Computed values

[GGA-PBEsol] germanium selenide (GeSe), two-dimensional (2D) nanosheet, in-plane strain: +0.8%, biaxial: ionization potential = 4.44 eV
[GGA-PBEsol] arsenic telluride (As2Te3), two-dimensional (2D) nanosheet: ionization potential = 4.49 eV
[r²SCAN] HfS2, sheet: ionization potential = 6.73 eV
[revPBE] platinum diselenide (PtSe2), two-dimensional (2D) nanosheet: ionization potential = 5.65 eV
[revPBE] InSbSeTe2, sheet (remark: doubtful): ionization potential = 5.56 eV
[WC] CrOCl, sheet: ionization potential = 5.63 eV
[GGA-PBE] GeSb2SeTe3, sheet (remark: doubtful): ionization potential = 5.79 eV
[GGA-PBE] AlN, sheet: ionization potential = 5.32 eV
[r²SCAN] thallium(I) oxide (Tl2O), two-dimensional (2D) nanosheet, in-plane strain: +1.5%, biaxial: ionization potential = 4.98 eV
[revPBE] WMoS2Se2, sheet: ionization potential = 5.36 eV
[HSE06@PBE] Ga4N3Cl3, two-dimensional (2D) nanosheet (remark: doubtful): ionization potential = 7.47 eV
[HSE06@PBE] ordered In0.5Ga0.5Se, two-dimensional (2D) nanosheet, uniaxial strain of +0.8% parallel to the shortest primitive vector (remark: doubtful): ionization potential = 6.31 eV
[r²SCAN] Al2SeS, sheet, on the lattice of Ga2SeS: ionization potential = 6.17 eV
[GGA-PBE] Bi2Se2Te, two-dimensional (2D) nanosheet, in-plane strain: -1.5%, biaxial: ionization potential = 5.91 eV
[SCAN] GaSe, sheet: ionization potential = 6.05 eV
[LDA] ScCl3, sheet: ionization potential = 8.37 eV
[revPBE+SOC] germanium monosulfide (GeS), two-dimensional (2D) nanosheet, uniaxial strain of +1.5% parallel to the shortest primitive vector: ionization potential = 4.98 eV
[r²SCAN] ordered WS1.5Se0.5, two-dimensional (2D) nanosheet, using the Re2S3Se cell parameters (remark: doubtful): ionization potential = 5.84 eV
[GGA-PBEsol] SnBa3O4, two-dimensional (2D) nanosheet, uniaxial strain of +1% parallel to the shortest primitive vector (remark: doubtful): ionization potential = 3.58 eV
[GGA-PBEsol] Sn3CdO4, two-dimensional (2D) nanosheet, +2% in-plane uniaxial strain perpendicular to the shortest lattice vector, other dimensions fixed (remark: doubtful): ionization potential = 4.51 eV
[GGA-PBEsol] In4N3Cl3, two-dimensional (2D) nanosheet (remark: doubtful): ionization potential = 5.55 eV
[rSCAN] ordered In0.5Ga0.5S, two-dimensional (2D) nanosheet (remark: doubtful): ionization potential = 6.51 eV
[GGA-PBE] indium monosulfide (InS), two-dimensional (2D) nanosheet: ionization potential = 6.36 eV
[LDA] Sb2Ge3O9, two-dimensional (2D) nanosheet, uniaxial strain of +1% in the sheet plane, transverse to the shortest primitive vector: ionization potential = 6.64 eV
[LDA] ordered W0.5Mo0.5S0.5Te1.5, two-dimensional (2D) nanosheet (remark: doubtful): ionization potential = 4.95 eV
[rev-vdW-DF2] GeSb2S4, sheet, -1% biaxial strain in its plane (remark: doubtful): ionization potential = 6.12 eV
[GGA-PBEsol] Ge2PBr, two-dimensional (2D) nanosheet, in-plane strain: +2%, biaxial: ionization potential = 5.46 eV
[r²SCAN] ordered W0.5Mo0.5S1.25Se0.75, two-dimensional (2D) nanosheet, uniaxial strain of +1.2% in the sheet plane, transverse to the shortest primitive vector (remark: doubtful): ionization potential = 5.48 eV
[GGA-PBEsol] copper tungsten sulfide (Cu2WS4), two-dimensional (2D) nanosheet, in-plane strain: +1%, biaxial: ionization potential = 5.72 eV
[HSE] MoSeTe, sheet (remark: doubtful): ionization potential = 5.90 eV
[GGA-PBE] lead iodide (PbI2), two-dimensional (2D) nanosheet: ionization potential = 6.38 eV
[GGA-PBEsol] Pb5CdO6, two-dimensional (2D) nanosheet: ionization potential = 4.58 eV